1. Ga5P3Se3 in Pmm2, orthorhombic: HLE17 directionally averaged hole effective mass (harmonic mean) 0.823 mₑ
2. CaPbCdO2Br2 in Cm, monoclinic: mTASK (remark: doubtful) directionally averaged hole effective mass (harmonic mean) 1.100 mₑ
3. BTeF in P3m1, trigonal: r²SCAN+D3(BJ) (remark: doubtful) directionally averaged hole effective mass (harmonic mean) 0.262 mₑ
4. BaZrV2O8 in P-3m1, trigonal: BEEF-vdW (remark: doubtful) directionally averaged hole effective mass (harmonic mean) 2.263 mₑ